Computed values

With HSE06, we obtain for SnCd$_2$Te$_3$ [Ama2] a theoretical band gap of 0.00 eV. With DD-RSH-CAM, we obtain for TlMgCuS$_2$ [P2/c] (at p = 1.5 GPa) a theoretical band gap of 2.93 eV.